Computed values

According to vdW-DF2, Zn_Pt in TiPtSi (space group P6_3mc, hexagonal) (sublattice concentration 1/12) has a density of electronic states g(E) within roughly 0.4 eV on either side of the Fermi level of 0.575 states/eV per atom. At the DFT (LDA) level, Sn_Mg in AlB2-type magnesium diboride (space group P6/mmm, hexagonal) (sublattice concentration 1/24) (remark: doubtful: it includes the strain energy of another functional's geometry) shows a substitutional energy of 2.10 eV. At the hybrid DFT (HSE06) level, Y2GeMoO8 (space group I-4, tetragonal) shows an a-axis lattice constant of 5.084 Å and a c-axis length of 11.04 Å. According to SevenNet-l3i5 (machine-learned potential), Sc2Fe4SiGeC2 (space group Amm2, orthorhombic) has a Voigt–Reuss–Hill shear modulus of 49.81 GPa, a Young's modulus (Voigt–Reuss–Hill average) of 134.3 GPa, a highest phonon frequency at q = 0 for the cell used in the calculation of 986.2 cm⁻¹, an alloy formation enthalpy from the Cmcm parent compounds ScFe2SiC and ScFe2GeC of -0.328 meV/atom, a Poisson's ratio (Voigt–Reuss–Hill average) of 0.348 and a longitudinal wave velocity of the polycrystalline aggregate of 6.082 km s⁻¹.